{"formula": "K₄ZnAsP", "sg": "R3m", "xc": "GGA-PBEsol", "electron effective mass m* [m_0]": 0.25}
{"formula": "CdIn₂Se₂S₂", "sg": "C2", "xc": "PBEsol+D3(BJ)", "electron effective mass m* [m_0]": 0.14}
{"formula": "α-bismuth triselenide", "xc": "GLLB-SC", "electron effective mass m* [m_0]": 0.14, "lab value": "electron mass = 0.16 m_e (density-of-states, from transport, extrapolated to band edge)"}
{"formula": "Mg₈S₆TeSe", "sg": "Pm", "xc": "PBE+D3", "electron effective mass m* [m_0]": 0.23}
{"formula": "MgZnSe2", "sg": "P63mc", "xc": "rVV10", "electron effective mass m* [m_0]": 0.12}
{"formula": "SrCaZr₂O₆", "sg": "I4̄2m", "xc": "GGA-PBE", "electron effective mass m* [m_0]": 0.90}
{"formula": "GeCrTe₃", "sg": "R3̄", "case": "freestanding sheet, 2L", "xc": "rev-vdW-DF2", "remark": "doubtful: the gap is so narrow that the bands may be inverted", "electron effective mass m* [m_0]": 0.70}
{"formula": "Hf2ZrS2Se4", "sg": "Cm", "xc": "rev-vdW-DF2", "remark": "doubtful", "electron effective mass m* [m_0]": 0.43}
{"formula": "In₄AlAsP₃Sb", "sg": "P1", "xc": "PBEsol+D3", "electron effective mass m* [m_0]": 0.06}
{"formula": "Pb₂ZrSnO₆", "sg": "P4mm", "xc": "RPBE", "electron effective mass m* [m_0]": 0.43}
{"formula": "Al₁₂P₉SbAs₂", "sg": "Cm", "xc": "r²SCAN", "remark": "doubtful", "electron effective mass m* [m_0]": 0.32}
{"formula": "Mg₂SnSiN₄", "sg": "P2₁", "xc": "r²SCAN", "electron effective mass m* [m_0]": 0.30}